DFT results

Calculations on Ga transport along the coincidence interface of Rh(111) with α-Al₂O₃(0001), Al-terminated (surface cell ratio 3:1, misorientation 30°, ε1 = -2.2% and ε2 = -2.2% in Al₂O₃) with DFT-PBEsol (remark: the same calculation in r2SCAN missed its lab check; an idealized interface; the cell's two interfaces act on each other across the thin layer) yield an E_m of the substitutional Ga–Rh vacancy pair along [1̄01] of 1.66 eV and an E_m of the substitutional Ga–Rh vacancy pair along [12̄1] of 1.66 eV.